{"compound": "MgRuIrSn", "space_group": "F-43m", "system": "neutral Ru vacancy, 32-atom cell", "method": "MS1", "electronic DOS in a window of about ±0.4 eV centered on the Fermi energy [states/eV per atom]": 0.440}
{"compound": "Ba2LaRuO6 (barium lanthanum ruthenium oxide)", "space_group": "No. 148", "system": "lutetium atom occupying a barium lattice site, 1/6 substitution", "method": "r2SCAN+D3(BJ)", "remark": "not the ground state", "total spin moment per cell [μ_B]": 8, "largest local magnetic moment (spin contribution) [μ_B]": 1.699}
{"compound": "Pd5In2Ge (palladium indium germanide)", "space_group": "No. 55", "system": "(1 0 0) surface, d_slab = 14.0 Å", "method": "HSE06", "remark": "doubtful: it includes the strain energy of another functional's geometry", "E_surf [J/m^2]": 1.02}
{"compound": "W4MoC5 (tungsten molybdenum carbide)", "space_group": "No. 187", "system": "tantalum atom occupying a tungsten lattice site (site 1 of 2), 1/16 substitution", "method": "HSEsol", "electronic DOS in a window of about ±0.4 eV centered on the Fermi energy [states/eV per atom]": 0.142}
{"compound": "intermetallic Sr2CaIr(0 1 0) surface", "space_group": "No. 62", "system": "d_slab = 4.8 Å", "method": "PBEsol", "remark": "doubtful", "electronic DOS in a window of about ±0.2 eV centered on the Fermi energy [states/eV per atom]": 0.556}
{"compound": "YHf2Zn6", "space_group": "P6/mmm", "system": "neutral Zn-on-Hf antisite, 27-atom cell", "method": "r2SCAN", "average outward relaxation of the first-neighbor shell around the defect [angstrom]": 0.004, "maximum host-atom displacement [angstrom]": 0.044}
{"compound": "intermetallic NbPt5Pd2", "space_group": "No. 139", "system": "neutral antisite platinum on the niobium sublattice, 32-atom host supercell, chemical potentials taken from the elemental phases", "method": "PBEsol", "ΔE_f [eV]": 2.70}
{"compound": "intermetallic Mg9In2Al", "space_group": "No. 123", "system": "neutral antisite aluminum on the indium sublattice, 48-atom host supercell, chemical potentials taken from the elemental phases", "method": "HSE06", "remark": "doubtful: it includes the strain energy of another functional's geometry", "ΔE_f [eV]": 0.42}
{"compound": "BaGaGe", "space_group": "P63/mmc", "system": "Si substituting for Ge, 25% Si", "method": "HSE06", "electronic DOS in a window of about ±0.4 eV centered on the Fermi energy [states/eV per atom]": 0.379}
{"compound": "intermetallic SrPdIn4", "space_group": "No. 11", "method": "r2SCAN+SOC", "electronic DOS in a window of about ±0.4 eV centered on the Fermi energy [states/eV per atom]": 0.375}
{"compound": "trivanadium tetrasulfide", "space_group": "No. 176", "system": "manganese atom occupying a vanadium lattice site, 1/12 substitution", "method": "PBEsol", "remark": "doubtful: it relaxed to a cell whose proportions differ from the given one's by over 8%", "ΔE_sub [eV]": 1.33}
{"compound": "Ce2O2S(11-20) surface", "space_group": "No. 164", "system": "d_slab = 7.8 Å", "method": "PBEsol", "average nearest-neighbor distance ⟨d_NN⟩ [angstrom]": 2.348, "film thickness t from the outermost nuclear positions [angstrom]": 5.918, "shortest interatomic distance d_min [angstrom]": 2.195}
{"compound": "Ir2InO6 (iridium indium oxide)", "space_group": "No. 162", "system": "neutral indium interstitial, supercell size: 27 atoms", "method": "v2-sregTM", "electronic DOS in a window of about ±0.4 eV centered on the Fermi energy [states/eV per atom]": 0.481, "spin polarization P close to the Fermi level [%]": -12.98, "total spin moment per cell [μ_B]": 3.371, "largest local magnetic moment (spin contribution) [μ_B]": 0.530}
{"compound": "CoGaGe (cobalt gallium germanide)", "space_group": "No. 62", "system": "arsenic atom occupying a germanium lattice site, dopant: As, 25%", "method": "LDA", "electronic DOS in a window of about ±0.4 eV centered on the Fermi energy [states/eV per atom]": 0.571}
{"compound": "IrGe2 (iridium germanide)", "space_group": "No. 225", "system": "antimony atom occupying a germanium lattice site, 1/16 substitution", "method": "r2SCAN", "lattice parameter a [angstrom]": 5.953, "average bond length at the dopant site (4 nearest neighbors) [angstrom]": 2.640, "change in average atomic volume [%]": 1.808}
{"compound": "intermetallic Ti5Ru4Rh", "space_group": "No. 123", "method": "PET-OMAD-S (machine-learned potential)", "VRH shear modulus G [GPa]": 91.71, "Hill Young's modulus E_H [GPa]": 239.1, "single-crystal elastic constant C11 [GPa]": 344.4, "single-crystal elastic constant C12 [GPa]": 136.3, "single-crystal elastic constant C13 [GPa]": 129.0, "single-crystal elastic constant C33 [GPa]": 348.9}
{"compound": "HfCuGe2", "space_group": "P4/nmm", "method": "PET-OMAD-S (machine-learned potential)", "mean atomic volume [Å³/atom]": 15.8}
{"compound": "Cs2IBr3F2", "space_group": "I4mm", "method": "PBEsol+D3(BJ)", "remark": "doubtful: it includes the strain energy of another functional's geometry", "energy of mixing ΔE_mix (reference states: CsI2F and CsBr2F, both in space group P4/mmm) [meV per atom]": -17.31}
{"compound": "Zr2Ti3N5 (zirconium titanium nitride)", "space_group": "No. 71", "system": "neutral titanium vacancy (site 1 of 2), 50-atom host supercell, chemical potentials taken from the elemental phases", "method": "PBEsol", "ΔE_f [eV]": 2.96}
{"compound": "YbAl2", "space_group": "Fd-3m", "system": "neutral Al vacancy, 24-atom cell", "method": "PBEsol", "remark": "doubtful: the average over energy may be far from the value at the Fermi level itself, and can even change the other way", "electronic DOS in a window of about ±0.4 eV centered on the Fermi energy [states/eV per atom]": 3.145}
{"compound": "SrHOI", "space_group": "No. 12", "system": "rubidium atom occupying a strontium lattice site, 1/8 substitution", "method": "PBEsol", "remark": "doubtful", "total spin moment per cell [μ_B]": 0.286, "largest local magnetic moment (spin contribution) [μ_B]": 0.074}
{"compound": "Ga3Se2S", "space_group": "P3m1", "system": "Bi substituting for S (site 2 of 2), 1 in 6", "method": "r2SCAN+D3(BJ)", "lattice parameter a [angstrom]": 3.748, "lattice constant c [angstrom]": 23.64, "average bond length at the dopant site (3 nearest neighbors) [angstrom]": 2.645, "change in average atomic volume [%]": 1.984}
{"compound": "intermetallic WPt4(1 1 0) surface", "space_group": "No. 87", "system": "d_slab = 4.4 Å", "method": "r2SCAN+D3(BJ)-ATM+SOC", "remark": "doubtful: it includes the strain energy of another functional's geometry", "E_surf [J/m^2]": 2.61}
{"compound": "intermetallic Ni3CuAl4", "space_group": "No. 47", "system": "germanium atom occupying an aluminum lattice site (next to 8 Ni), 1/16 substitution", "method": "optB88-vdW", "remark": "doubtful: it includes the strain energy of another functional's geometry", "ΔE_sub [eV]": 1.32}
{"compound": "PtNb2S4Se2", "space_group": "No. 12", "system": "neutral niobium vacancy, 27-atom host supercell, chemical potentials taken from the elemental phases", "method": "r2SCAN+rVV10", "ΔE_f [eV]": 6.71}
{"compound": "TaNb2MoC2 (tantalum niobium molybdenum carbide)", "space_group": "No. 156", "system": "zirconium atom occupying a tantalum lattice site, 1/4 substitution", "method": "r2SCAN", "ΔE_sub [eV]": 0.06}
{"compound": "chalcopyrite zinc tin arsenide", "system": "nickel atom occupying a tin lattice site, 1/8 substitution", "method": "r2SCAN", "lattice parameter a [angstrom]": 5.842, "lattice constant c [angstrom]": 11.50, "average bond length at the dopant site (4 nearest neighbors) [angstrom]": 2.306, "change in average atomic volume [%]": -3.030}
{"compound": "Pb2CdSeTe2(11-20) surface", "space_group": "No. 156", "system": "d_slab = 4.4 Å", "method": "r2SCAN", "electron affinity [eV]": 3.67}
{"compound": "intermetallic CaLa2Ru", "space_group": "No. 12", "system": "neutral hydrogen interstitial, 24-atom host supercell, chemical potentials taken from the elemental phases", "method": "PET-OMat-S (machine-learned potential)", "ΔE_f [eV]": -0.60}
{"compound": "H-phase Ti2AlC", "method": "PBEsol+DMFT", "largest persistent d-electron local moment in the paramagnet [μ_B]": 0.025, "largest instantaneous d-electron local moment [μ_B]": 1.553}
{"compound": "InAl2N3", "space_group": "Cc", "system": "(010) surface, 9.7 Å film", "method": "PET-OMat-S (machine-learned potential)", "E_surf [J/m^2]": 1.82}
{"compound": "RbKScSbTe4", "space_group": "No. 10", "method": "LDA", "formation energy per atom [eV/atom]": -0.94}